First-principles data

Calculations on an O atom (bonded to 2 Ga and 1 Zn at 1.80 to 1.92 Å) in glassy InGaZnO4 (pristine structure from quench run 8) with r2SCAN with semicore states (remark: such values missed their lab check; a learned potential made the glass) yield a quadrupole coupling C_Q of ¹⁷O of 4.38 MHz.